| Formula | Space group | System | Functional | Result |
|---|---|---|---|---|
| Ca2PtAu | P4/mmm | (110) surface, 7.4 Å film | HSE03 | computed energy gap 0.0 eV |
| AuGaTe₃ (010) | P1̄, no. 2 | film 19.2 angstroms in thickness | HISS | computed direct band gap 0.456 eV |
| Pt4NiCu4 | I4/mmm | (001) surface, 5.5 Å film | PBEsol | average nearest-neighbor distance 2.563 angstrom; extent of the slab's atomic coordinates along the surface normal 3.656 angstrom; min. internuclear distance 2.532 angstrom |
| Sc6GaN7 | I4/mmm | - | PET-OMat-S (machine-learned potential) | G_H 142.4 GPa; Young's modulus E in the Hill approximation 343.4 GPa; stiffness matrix element C11 395.4 GPa; stiffness matrix element C12 66.70 GPa; stiffness matrix element C13 118.1 GPa; stiffness matrix element C33 356.3 GPa |